Simulation summary

the intermediate in the aqueous cleavage of the Al-N bond of AlCl2(H2O)-NHAl(OH)2(H2O) (a cluster model of AlN) by F⁻, 3 further explicit waters, etchant at 1 mol/L, a path on which the metal first binds the new group; at this point: with the bond whole and a new group other than water on the metal
functional: ωB97M-V/SMD//B3LYP-D4
Al-N Wiberg bond order (bond to the leaving group): 0.40
charge of the central Al in Knizia's intrinsic atomic orbital scheme: 1.24 e
IAO-derived partial atomic charge on the N being displaced: -1.05 e
Wiberg bond index (WBI) for the new Al-F bond: 0.48

first activated complex formed as HCl splits the aluminum–nitrogen bond of Al(OH)F(H2O)-NHAl(OH)2(H2O) (a cluster mimicking AlN) in aqueous solution, 3 further explicit waters, etchant at 1 mol/L, its parts already together, a path on which the metal first binds the new group; at this point: Al-Cl forms
functional: ωB97M-V/SMD//B3LYP-D4
Al-N Wiberg bond order (bond to the leaving group): 0.46
charge of the central Al in Knizia's intrinsic atomic orbital scheme: 1.50 e
IAO-derived partial atomic charge on the N being displaced: -1.06 e
Wiberg bond index (WBI) for the incipient Al–Cl bond: 0.20